We ran r2SCAN on an O atom (bonded to 1 Ga and 2 Zn; to 1 Ga and 3 Zn without the defect; 3.04 Å from the defect) at interstitial H (charge +1; as a hydroxyl; nearest metals Zn at 2.5 Å, Zn at 2.6 Å, Zn at 2.6 Å, Zn at 2.7 Å and Zn at 2.7 Å) in amorphous Ga-Zn oxide (Ga:Zn = 1:5) (remark: such values missed their lab check; a learned potential made the glass; includes a lasting rearrangement of the glass) and found that its ¹⁷O NMR quadrupolar coupling parameter C_Q is 4.72 MHz and its quadrupole asymmetry parameter η is 0.62.